Simulation summary

formula	symmetry	functional	shear modulus (Hill average) [GPa]	Young's modulus (Hill average) [GPa]	elastic constant C11 [GPa]	elastic constant C12 [GPa]	elastic constant C13 [GPa]	elastic constant C33 [GPa]
hexagonal ZrCuSn	No. 187	SevenNet-0 (machine-learned potential)	25.25	70.52	155.7	117.0	96.89	116.8
rhombohedral ordered InP₀.₂Sb₀.₈	No. 160	MACE-MPA-0 (machine-learned potential)	17.79	46.99	74.14	32.31	25.54	77.49